Calculated properties

compound	space group	case	theory	remark	result
hydrogenated amorphous carbon (a-C:H) with 36% H (modelled as C96H54)	-	reaction C=C + H2O → C(OH)-CH of one molecule with one C=C bond, at one 1.37 Å bond picked for a low product, with the attacked C bonded to 1 H and 2 C, and the double bond's other C to 3 C at angles of 108° and 127° to the bond	PBE0-D3(BJ) on r2SCAN+rVV10 geometries	the same calculation in r2SCAN+rVV10 missed its lab check on reaction energies; the glass is a bond-switching model	ΔEr with respect to the isolated gas molecule and the empty glass host (exothermic if < 0) -0.93 eV
clean Ge(001)-2×1, with its top layer of Si	-	reaction Si2H6(g) → SiH3* + SiH3* (dissociative adsorption; the two halves go to the two atoms of one dimer) at whichever two nearby dimer atoms give the lowest path (bare Si and bare Si), 2.56 nm² cell	HSE06-D3(BJ)//r2SCAN+rVV10	r2SCAN+rVV10 missed its lab check on barriers; a lower path may exist	energy barrier measured from the adsorbed state 0.73 eV; ΔE‡ measured from the infinitely separated reactants -0.06 eV; reverse activation barrier Ea(rev) 2.67 eV; overall activation energy, largest rise from any state to a later one 0.73 eV
amorphous mixed oxide of indium, gallium and zinc in the atomic proportions 1:2:1	-	Zn atom (neighbours O at 1.95, 2.03 and 2.04 Å; H at 1.73 Å; nearest metal Zn at 2.81 Å; 1.73 Å from the defect) at an O vacancy holding one H (charge 0; as H on metal; the missing O was bonded to 1 In and 2 Zn; nearest metals Zn at 1.8 Å, Zn at 1.8 Å, In at 2.6 Å, Ga at 3.3 Å and Ga at 3.7 Å)	LAK on r2SCAN geometries	not checked against measurements; a learned potential made the glass; the isotropic part lacks core polarization; this form is never the stable one in HSE06	isotropic HFCC of ⁶⁷Zn -11.9 MHz; ⁶⁷Zn hyperfine tensor eigenvalue closest to zero -9.8 MHz; intermediate-magnitude principal component of the zinc-67 hyperfine interaction -12.3 MHz; ⁶⁷Zn hyperfine tensor eigenvalue of greatest magnitude -13.5 MHz
orthorhombic CaPtAl	Pnma	r2SCAN-optimized geometry with lattice parameters b < a < c	LAK + Boltzmann transport with a constant relaxation time	the same calculation in r2SCAN missed its lab check on Hall coefficients for a constant mean free path; the mean Hall coefficient's sign depends on the scattering that is assumed; so anisotropic that a polycrystal's value can lie far from the mean	low-field ordinary Hall constant at 295 K for a field applied along the a direction (positive if hole-like) 3.97 ×10⁻¹⁰ m³/C; ordinary Hall coefficient R0 at 295 K in a weak field parallel to b (negative for electron-like carriers) -0.837 ×10⁻¹⁰ m³/C; RH (ordinary, B → 0, B ∥ c, T = 295 K, negative if electron-like) 2.72 ×10⁻¹⁰ m³/C; ordinary ⟨RH⟩ (295 K, B → 0, orientation average) 1.95 ×10⁻¹⁰ m³/C
the gas-phase dissociative ionization e⁻ + SnHBr3 → SnBr3⁺ + H + 2 e⁻	-	-	r2SCAN-D4//ωB97X-D3(BJ)	not checked against measurements	thermochemical threshold at 0 K 10.99 eV
aqueous reaction Si(NH2)3-OSiH3 + H3O⁺ (acid hydrolysis of the Si-O bond, silicon oxynitride cluster model)	-	3 additional explicit water molecules, 1 M etchant, associative mechanism	PBE0-D3(BJ)/SMD//B3LYP-D4	this method missed its lab check	G_rel of the reactant complex (RC) at 25 °C, with the infinitely separated reactants set to zero -25.8 kJ mol⁻¹; free energy of the Si–O bond-forming transition state TS1 relative to the isolated reactants at 25 °C 0.9 kJ mol⁻¹; Gibbs free energy of the first intermediate (adduct) relative to the separated reactants at 25 °C -26.9 kJ mol⁻¹; ΔG‡ of TS2 (3 H transfers) measured from the separated reactants at 25 °C -8.9 kJ mol⁻¹; ΔG of the second intermediate vs. separated reactants (adduct, 25 °C) -82.1 kJ mol⁻¹; Gibbs free energy of the third transition state (Si–O bond formation with 2 H transfers) relative to the separated reactants at 25 °C -18.5 kJ mol⁻¹
bare Mo(110) slab	-	reaction Mo(CO)6 → Mo(CO)5* + CO* at a full inhibitor layer of (dimethylamino)trimethylsilane (bound by SiMe3(NMe2) → SiC5H14N* + ½ H2; 2.0 per nm²), 1.54 nm² surface unit cell	optB88-vdW//r2SCAN+rVV10	not checked against measurements; the inhibitors move aside, over an unknown barrier	reaction energy to the adsorbed products, relative to the separated reactants -3.31 eV
OH-terminated amorphous SiO2 (4.1 OH nm⁻²)	-	reaction O-H* + MoO2Cl2 → O-MoO2Cl* + HCl at a full inhibitor layer of 2,2,6,6-tetramethyl-3,5-heptanedione (enol) (bound by Hthd + OH* → C11H19O2* + H2O; 1.4 per nm²), less one molecule per cell,, surface cell area 1.45 nm², p = 10 Pa	transition-state theory on rev-vdW-DF2//r2SCAN+rVV10	not checked against measurements; one patch of a glass that a learned potential made; the slab has a lower form; with estimated vibrations	log10(r_net / s⁻¹) per site at 250 °C, competing reactions neglected 1.6; log10(r_net / s⁻¹) per site at 400 °C, competing reactions neglected 1.1; log10(r_net / s⁻¹) per site at 550 °C, competing reactions neglected 0.7